First-principles data

Q: What does r2SCAN ΔSCF on r2SCAN+rVV10 geometries give for a surface Si atom (bonded to O and 2 Ge, and to O of the adsorbate; 0.9 Å below the adsorbate-free surface's top heavy atom) beside reacted O2 (inserted into a surface Si-Si bond) on Si0.5Ge0.5(100), with OH on each dimer's Si and H on its Ge, on alternate sides of the row (coverage 0.82 per nm²) (remark: one random arrangement of the alloy; other products may be lower)?
A: The EB(Si 2p3/2) (adsorbate-free surface E_vac = 0, calibrated to one experimental line) is 105.22 eV, the ΔEB(Si 2p3/2) relative to the substrate line is 1.58 eV, the Si 2p3/2 XPS shift due to initial-state effects, measured from the substrate's own peak is 0.90 eV and the core-hole screening contribution to the Si 2p3/2 BE shift relative to the substrate signal is 0.68 eV.

Task: estimate the r2SCAN on r2SCAN+rVV10 geometries result for the reaction Si-H + HF → Si-F + H2 of one molecule with one Si-H bond in amorphous Si36N22C28H54 (SiCN:H, [H] = 39 at.%) (at one 1.49 Å bond picked for a low transition state, with the attacked Si bonded to 1 H, 2 N and 1 C, and the leaving H to 1 Si) (remark: barely checked against measurements; the glass is a bond-switching model; other bonds change too; probably about 0.2 eV too low, to judge by coupled cluster on molecules; the highest of 2 saddles).
Answer: transition state energy ETS (referenced to the free gas and pristine glass) 0.66 eV and transition-state energy above the molecule's lowest state beside the bond 0.95 eV

Task: estimate the DFT-r2SCAN result for an O atom (neighbours Ga at 1.84 Å (which has 4 O), Ga at 1.96 Å (5 O), In at 2.11 Å (5 O); 2.43 Å from the defect) at an O vacancy (charge +2; the missing O was bonded to 1 In, 1 Ga and 1 Zn; nearest metals In at 2.5 Å, Zn at 2.7 Å, Ga at 2.8 Å, Zn at 3.0 Å and In at 3.1 Å) in a-InGaZnO4 (low density, 5.24 g/cc) (remark: not checked against measurements; a learned potential made the glass; without the cell's charged background, about 0.2 eV higher per unit of positive charge; with the core hole its sign may differ).
Answer: initial-state chemical shift of the O 1s binding energy from its mean in the defect-free film 0.81 eV and O 1s binding energy shift without final-state effects, relative to the same atom in the absence of the defect 0.65 eV

Q: What does HISS give for defect complex of an oxygen vacancy and an added hydrogen atom near the a-HfO2/a-In3GaZn2O8 heterointerface (6.4 Å into the amorphous In3GaZn2O8 from interface 1) (remark: one site in one model; a lower structure may be missing; the passivant doesn't stay bonded at the defect; a nearby site is lower; a lower state of another sort isn't counted; not checked against measurements)?
A: The energy of reaction for passivation, atoms referenced to H2 molecules, Fermi energy at midgap of a-In3GaZn2O8 (negative = exothermic) is -1.42 eV.

Task: estimate the r2SCAN+rVV10 with HSE06 band edges result for W replacing Al in In3AlAs4 in P-43m (an ordered alloy, in the growth that favours it most, with chemical potentials relative to the elements of 0 eV for W and -1.03 eV for Al) (remark: the defect may not keep this charge in a larger cell; not checked against measurements).
Answer: formation energy at the VBM for charge state +3 1.85 eV

Q: What does a collision-limit estimate on ωB97M-V//PBE0-D3(BJ) give for the gas-phase reaction SiH2F2 → SiH2F + F (remark: not checked against measurements)?
A: The log10 of an upper bound on the high-pressure rate constant in s⁻¹ at 200 °C is -55.5, the log10 of an upper bound on the high-pressure rate constant in s⁻¹ at 300 °C is -42.7 and the log10 of an upper bound on the high-pressure rate constant in s⁻¹ at 400 °C is -33.8.

Q: What does rev-vdW-DF2 give for the reaction TiCpCl3(g) + 10 SiHCl3(g) → TiSi2(s) + 7 SiCl4(g) + SiCl2(g) + 5/2 C2H4(g) + H2(g) + 3 HCl(g) (remark: this method missed its lab check, putting depositions too far uphill)?
A: The ΔE_elec of reaction is 4.56 eV, the reaction Gibbs energy at 200 °C with all gaseous species at partial pressures of 1 bar is 2.85 eV, the reaction Gibbs energy at 300 °C with all gaseous species at partial pressures of 1 bar is 2.48 eV and the reaction Gibbs energy at 400 °C with all gaseous species at partial pressures of 1 bar is 2.11 eV.

Task: estimate the optB88-vdW//rev-vdW-DF2 result for the ligand-elimination step Rh(CH2CHCHCH2)* + O* → Rh* + CH2CHCHCH2O* on Rh(211) (remark: this method puts whole depositions too far uphill).
Answer: reaction energy at infinite separation of the adsorbed species 0.70 eV

Q: What does PBE0-D3(BJ)/SMD//B3LYP-D4 with no outer waters and a literature proton hydration energy give for the ionization equilibrium CH2N4 ⇌ H⁺ + CHN4⁻ (aqueous) (ligand, in any protonation state: tetrazolate) (remark: the same calculation in ωB97M-V/SMD missed its lab check; the method's mean absolute error on like measurements is 3.8 log units)?
A: The acid dissociation constant (pKa) at 25 °C is 8.8.

Q: What does r2SCAN+rVV10 give for P_Se adjacent to V_Se in the same Se plane, free-standing 2H-WSe2 single layer (remark: depends on the cell's size; such values missed their lab check)?
A: The (+/0) level relative to the valence band maximum is -0.29 eV, the (+/0) level's depth below the conduction band minimum is 1.99 eV and the (+1/0) charge transition level relative to the vacuum level is -5.63 eV.

Task: estimate the DFT-PBEsol result for B32 LiGa (r2SCAN structure).
Answer: ρ₀λ product (constant mean free path approximation) 40.8 ×10⁻¹⁶ Ω m²

Q: What does rev-vdW-DF2 on r2SCAN+rVV10 geometries give for the reaction Si-O + HF → Si-F + H-O of one molecule with one Si-O bond in SiO2 glass (mean over 3 typical bonds) (remark: the same calculation in r2SCAN+rVV10 missed its lab check on reaction energies; a learned potential made the glass)?
A: The ΔE_rxn (vs. free molecule + empty glass, negative = favourable) is 0.28 eV.

Q: What does HSE06 (relaxed in HSE06) + transition-state theory with r2SCAN prefactors give for O vacancy in amorphous In–Ga–O with a cation ratio In:Ga of 2:1 (180-atom sample no. 2) (remark: a learned potential made the glass; not checked against measurements; the highest saddle's energy is only estimated)?
A: The activation energy for defect diffusion (charge +2, 100–400 °C) is 1.31 eV and the log₁₀(D₀ / cm² s⁻¹) for charge state +2, 100–400 °C is -0.6.

Q: What does PBE0-D3(BJ)//ωB97X-D3(BJ) give for dissociative ionization of gas-phase SO2Cl2 by electron impact to give SO2Cl⁺ + Cl + 2e⁻ (remark: not checked against measurements)?
A: The 0 K thermochemical threshold energy is 12.56 eV.

Task: estimate the DFT-r2SCAN result for an In atom (bonded to 5 O; 3.79 Å from the defect) at interstitial H (charge -1; as a hydroxyl; nearest metals Ga at 2.4 Å, Zn at 2.6 Å, Ga at 2.6 Å, Ga at 2.6 Å and In at 2.9 Å) in amorphous multicomponent oxide with In, Ga and Zn cations in a mole ratio of 2:1:1 (remark: such values missed their lab check, which had only other elements; a learned potential made the glass; the structure isn't a minimum in HSE06; metals trap two of the electrons, and in HSE06 such forms are almost never as stable as charge +1; includes a lasting rearrangement of the glass).
Answer: C_Q (e²qQ/h) of ¹¹⁵In 77 MHz and quadrupole asymmetry parameter η 0.61

Q: What does RPBE//r2SCAN+rVV10 give for the reaction Zr(OCH3)* + F* + CH3OH(g) → Zr(OCH3)2* + HF(g) at a top Zr atom (originally bonded to 6 F) on β-ZrF4 (100) facet (1.54 nm² cell) (remark: not checked against measurements; a state may be metastable)?
A: The reaction energy of ligand uptake is 0.57 eV.

Q: What does scalar-relativistic r2SCAN give for an isolated neutral Ga–Cd atom pair (lowest electronic state found, spin-unrestricted)?
A: The number of spin-up minus spin-down electrons with the atoms 0.7 Å apart is 1, the number of spin-up minus spin-down electrons with the atoms 0.8 Å apart is 1, the number of spin-up minus spin-down electrons with the atoms 0.9 Å apart is 1, the number of spin-up minus spin-down electrons with the atoms 1 Å apart is 3, the number of spin-up minus spin-down electrons with the atoms 1.1 Å apart is 3 and the number of spin-up minus spin-down electrons with the atoms 1.2 Å apart is 3.

Q: What does r2SCAN+rVV10 give for the ligand transfer F* + Si(CH3)3(NMe2) → NMe2* + SiF(CH3)3, which hands NMe2 to a top Al atom (originally bonded to 3 O and 3 F) on fluorinated α-Al2O3(0001) with 15.3 F/nm² (1.37 nm² cell) (remark: a surface atom is also pulled from its site; the product has a lower form)?
A: The equilibrium length of the newly formed N-Al bond in the optimized product structure is 1.74 Å.

Q: What does ωB97M-V/SMD//B3LYP-D4 with no outer waters give for aqueous-phase [SbF(OH)2(H2O)] (seesaw, singlet)?
A: The HOMO energy is -10.003 eV, the energy of the lowest unoccupied molecular orbital (which may be diffuse) is 0.866 eV, the ΔG_solv (implicit solvent) is -137.4 kJ/mol and the net dipole moment is 11.76 D.

Q: What does rev-vdW-DF2 give for *MoO2Br → *MoO2 + *Br on Mo3Si(110) (Si-terminated) (remark: this method puts whole depositions too far uphill)?
A: The reaction energy at infinite separation of the adsorbed species is -0.12 eV.

Q: What does ωB97M-V//PBE0-D3(BJ) give for the gas-phase reaction Sb(NiPr2)3 → Sb(NHiPr)(NiPr2)2 + propene (remark: not checked against measurements)?
A: The one-step enthalpic barrier at 298 K is 265.5 kJ/mol, the Δ‡G (one step, 298 K, 1 bar) is 268 kJ/mol, the Δ‡G (one step, 500 K, 1 bar) is 269 kJ/mol and the Δ‡G (one step, 700 K, 1 bar) is 270 kJ/mol.

Q: What does ωB97M-V//ωB97X-D3(BJ) give for the gas-phase dissociative electron attachment e⁻ + Sn(OH)(OiPr) → Sn(OH)⁻ + OiPr (remark: not checked against measurements)?
A: The 0 K thermochemical threshold energy is 2.77 eV.

Q: What does r2SCAN+rVV10 give for one Na atom on substrate-free monolayer 1H-MoTe2 with one vacant Mo site (where it lands)?
A: The net atomic charge of Na from Bader analysis is 0.88 e, the Hirshfeld spin population of Na, N↑ − N↓ is 0.02 μB, the net magnetic moment (spin) is 5 μB and the minimum Na–Te distance is 3.06 Å.

Task: estimate the HSE06-D3(BJ)//r2SCAN+rVV10 result for the reaction Hf(NEtMe)4 → HfC12H32N4(H)* (in which the surface's O-H bond parts, with what it took from the surface in brackets; Hf(NEtMe)4 = tetrakis(ethylmethylamido)hafnium) at a full inhibitor layer of (dimethylamino)trimethylsilane (bound by SiMe3(NMe2) + H* → SiC3H9* + C2H7N; 2.5 per nm²), less one molecule per cell, on amorphous HfO2 with 6.7 OH per nm² (1.19 nm² cell) (remark: not checked against measurements; crowded by its periodic images; one patch of a glass that a learned potential made).
Answer: energy barrier with respect to the adsorbed state 0.83 eV